First-principles data

According to r²SCAN+rVV10, the reaction Si-H + H2S → Si-SH + H2 of one molecule with one Si-H bond in hydrogenated amorphous silicon carbonitride (SiCN:H) with 39% H (modelled as Si36N22C28H54) (at one 1.5 Å bond picked for a low transition state, with the attacked Si bonded to 2 H, 1 N and 1 C, and the leaving H to 1 Si) (remark: not checked against measurements; the glass is a bond-switching model) has an energy of the pre-reaction complex relative to the gas-phase molecule and the bare glass of -0.44 eV.

According to r2SCAN meta-GGA, TaLiO3 (No. 161) (LiNbO3-type structure, in tension along [10-1-1], other stresses relaxed) has a volumetric strain at a tensile strain of 1% of 0.5 %, a volumetric strain at a tensile strain of 2.5% of 1.3 %, a volumetric strain at a tensile strain of 5% of 2.7 %, a volumetric strain at a tensile strain of 6.2% of 3.5 %, a volumetric strain at a tensile strain of 7.5% of 4.3 % and a volumetric strain at a tensile strain of 8.8% of 5.2 %.

At the B2GP-PLYP-D3(BJ)//ωB97X-D3(BJ) level, CrO2Cl⁻ formation through loss of neutral NH2 in DEA to gaseous CrO2Cl(NH2) (remark: not checked against measurements; the double hybrid and the other functionals disagree) shows a 0 K thermochemical threshold energy of 1.12 eV.

At the r2SCAN meta-GGA level, Si (Fd-3m) (in shear on (111) along [1-10], other stresses relaxed) shows a bond length d of the most stretched Si–Si pair at a shear strain of 17.5% of 2.383 Å, a bond length d of the most stretched Si–Si pair at a shear strain of 21% of 2.393 Å, a bond length d of the most stretched Si–Si pair at a shear strain of 24.5% of 2.404 Å, a bond length d of the most stretched Si–Si pair at a shear strain of 28% of 2.417 Å, a bond length d of the most stretched Si–Si pair at a shear strain of 31.5% of 2.431 Å and a bond length d of the most stretched Si–Si pair at a shear strain of 35% of 2.445 Å.

At the B2GP-PLYP-D3(BJ)//ωB97X-D3(BJ) level, gaseous Rh(MeCp)(C2H4)2 (name: bis(ethylene)(methylcyclopentadienyl)rhodium) (remark: not checked against measurements; the ion is at best metastable) shows an EA (adiabatic) of -0.28 eV and an anion vertical detachment energy of 0.39 eV.

According to scalar-relativistic r²SCAN, an isolated system of one neutral carbon atom and one neutral sulfur atom (lowest electronic state found, classical scattering by the repulsive part of the potential, C striking S at rest, by laboratory energy) (remark: not checked against measurements; the basis may hold a barely bound electron too tightly) has a cross-section for nuclear stopping at an energy of 4124 eV of 250 eV Å².

At the r²SCAN+rVV10 level, an isolated Au atom on a single MoS2 layer (remark: this method missed its lab check on barriers) shows an adatom migration barrier for hopping in the most favorable direction of 0.078 eV.

At the r2SCAN meta-GGA level, a Ga atom (neighbours O at 1.78, 1.84, 1.84 and 1.95 Å; nearest metal Zn at 2.95 Å; 4.88 Å from the defect) at an O vacancy (charge +1; the missing O was bonded to 1 In and 2 Ga; nearest metals Ga at 1.8 Å, Ga at 1.9 Å, In at 2.7 Å, Zn at 3.4 Å and In at 3.5 Å) in amorphous indium gallium zinc oxide with an atomic ratio of In:Ga:Zn = 1:3:2 (remark: a learned potential made the glass; this form is never the stable one in HSE06) shows a s contribution to the local spin moment in the PAW sphere of 0.001 electrons, a p-electron spin moment of the atom within its PAW sphere of 0.003 electrons and a d-orbital spin population in the atom's PAW sphere of 0.002 electrons.

According to HSE06 hybrid DFT, an O vacancy with added 2 F near the interface of amorphous Al2O3 on amorphous In3GaZn2O8 (0.4 Å into the amorphous Al2O3 from interface 1) (remark: one site in one model; shallow levels aren't counted) has an equilibrium charge state over the entire bandgap of amorphous In3GaZn2O8 of 0.00 e.

According to rev-vdW-DF2, CH2CHCH2O* on Cu(111) (remark: this method missed its lab check) has a formation energy (gas-phase references: CH4, H2O, H2) of 3.39 eV.

According to PBE0-D3(BJ)//ωB97X-D3(BJ), the gas-phase dissociative electron attachment e⁻ + SiH3CH2SiH2Me → CH3SiH2CH2SiH2 + H⁻ (parent molecule: 1,3-disilabutane) (remark: not checked against measurements) has a 0 K thermochemical threshold energy of 3.10 eV.

According to RPBE//rev-vdW-DF2, Ir(PF3)2 on Al/Ir-terminated IrAl(110) (remark: the same calculation in rev-vdW-DF2 missed its lab check) has a ΔE_form (ref. Ir(s), HF(g), PH3(g), H2(g)) of -3.56 eV.

At the DFT (PBEsol) level, vacancies created by randomly removing Al atoms in AlSc (No. 221) (6.1 per 100 lattice sites, or 12% of the Al sites) shows a root mean square deviation (RMSD) of atomic positions from the lattice sites of 0.13 Å and a largest principal strain against the perfect crystal at equal volume (in any cell, uncertain by up to 2 points) of 1.2 %.

According to HISS, oxygen interstitial (O_i) in a-In-Ga-Zn-O with In:Ga:Zn = 3:1:1 (at a site where it rests at charge 0 as a peroxide ion, with O bonded to In at 2.16 Å, In at 2.26 Å, In at 2.42 Å, and O bonded to In at 2.23 Å, In at 2.30 Å, In at 2.35 Å) (remark: a learned potential made the glass; not checked against measurements, and a related check on crystals missed; one site in one model) has a (0/2-) charge transition level below the CBM of 0.83 eV and a (0/2-) charge transition level above the VBM of 2.39 eV.

According to r²SCAN+rVV10 on rescaled r²SCAN geometries, S trapped at a vacancy in Rh (Fm-3m) (remark: not checked against measurements) has a common logarithm of the vacancy content per matrix atom that puts half of the S in S–vacancy complexes at 100 °C of -42.5, a common logarithm of the vacancy content per matrix atom that puts half of the S in S–vacancy complexes at 400 °C of -24.4 and a common logarithm of the vacancy content per matrix atom that puts half of the S in S–vacancy complexes at 800 °C of -16.1.

At the rev-vdW-DF2 with HSE06 band edges level, Mg on C's site in C (Fd-3m) (with the pure elements as reservoirs) (remark: not converged with the cell's size; not checked against measurements) shows a midgap formation energy of 10.76 eV and a thermodynamically stable charge state at EF = E_VBM + Eg/2 of -1 e.

At the transition-state theory on optB88-vdW//r²SCAN+rVV10 level, MoO2Cl2 adsorbed on a full inhibitor layer of pinacolborane (bound by HBpin + H* → BC6H12O2* + H2; 1.7 per nm²) on a-Si3N4 surface bearing 4.3 NH2 groups and 4.3 NH groups per nm² (1.16 nm² cell, gas at 10 Pa) (remark: not checked against measurements; one patch of a glass that a learned potential made; the slab has a lower form; with estimated vibrations) shows a log10(equilibrium coverage) of the molecularly adsorbed species at 400 °C, as a fraction of sites and with reactions neglected of -7.8.

According to rev-vdW-DF2//r²SCAN+rVV10, the reaction OH(surface) + HF(g) → F(surface) + H2O(g) on rearranged hydroxylated hexagonal La2O3(0001) surface with OH groups, after substitution of F for 5.0 OH per nm² (1.20 nm² cell) (remark: not checked against measurements) has a mean energy of reaction for building up this coverage from zero of -0.82 eV and a mean reaction energy between 2.5 nm⁻² and this coverage of -0.77 eV.

At the B2GP-PLYP-D3(BJ)//ωB97X-D3(BJ) level, the gas-phase dissociative ionization e⁻ + SnF4 → SnF3 + F⁺ + 2 e⁻ (remark: not checked against measurements) shows a 0 K thermochemical threshold energy of 21.87 eV.

At the r²SCAN ΔSCF level, the H_i–C_O center in monoclinic ZrO2 (No. 14) (charge +1, on the O site with 3 Zr at 2.05 to 2.16 Å, atom: C with 1 H at 1.09 Å, 1 O at 1.50 Å and 3 Zr at 2.20 to 2.83 Å, part of the defect) (remark: such values missed their lab check) shows an initial-state term of ΔEB(C 1s) (reference: interstitial C, defect charge +4) of -7.50 eV.

According to ωB97M-V with measured sublimation enthalpies and rev-vdW-DF2's formation energy of the solid, the reaction 5/2 [AlCl3]2(g) + TiF4(g) + 13/2 H2(g) → Al3Ti(s) + 2 AlClF2(g) + 13 HCl(g) (remark: this method missed its lab check) has a ΔH(298 K) of reaction of 15.15 eV.

At the r2SCAN meta-GGA level, the Cl_O defect in a-In-Ga-Zn-O with a cation ratio of In:Ga:Zn = 2:1:1 (at an O site originally bonded to Ga at 1.87 Å, Zn at 2.00 Å, In at 2.06 Å, Zn at 2.09 Å, Fermi level at the conduction band minimum, against ½Cl2 and ½O2) (remark: a learned potential made the glass; not checked against measurements; one site in one model; may include the glass's own relaxation; in a larger cell the conduction band may take its electrons) shows a formation energy in charge state -1 of 3.83 eV.

At the harmonic transition-state theory on rev-vdW-DF2 level, the reaction MoCl4* + H* → MoCl3* + HCl* on the Mo(321) surface (remark: this method missed its lab check on barriers; probably too high; only an estimate, as no saddle converged; a reactant or product has no intact minimum) shows a log10 of the forward rate coefficient in s⁻¹ per surface site at 200 °C, for unit coverages of the reactants of -15.9, a log10 of the forward rate coefficient in s⁻¹ per surface site at 300 °C, for unit coverages of the reactants of -10.5 and a log10 of the forward rate coefficient in s⁻¹ per surface site at 400 °C, for unit coverages of the reactants of -6.8.

According to r²SCAN+rVV10, a Si dangling bond (backed by three O) near the interface of SiO2 on Si(001) (model 2) (2.6 Å into the amorphous SiO2 from interface 1, total charge 0, reaction: Si-H + HCl → Si-Cl + H2) (remark: one path at one site in one model; not checked against measurements) has an initial-state energy relative to the isolated neutral passivated site and gas-phase HCl of -0.29 eV, an E(TS) w.r.t. isolated passivated site (q = 0) + gas-phase HCl of 1.65 eV, a final-state energy EFS measured from the neutral passivated site and gas-phase HCl at infinite separation of -0.72 eV and a reaction energy from isolated reactants to isolated products of -0.61 eV.